Computed values

| formula | symmetry | method | extinction ratio of the wire-grid polariser at a wavelength of 365 nm [dB] | WGP transmittance at 365 nm [%] |
|---|---|---|---|---|
| LaFeSi | P4/nmm | Meep, on r²SCAN | 25.5 | 65 |